r2SCAN meta-GGA gives cubic CdF₂ a phonon thermal conductivity κ_ph in the direction where it is highest, from the Boltzmann equation with r2SCAN at 300 K of 4.46 W/m-K.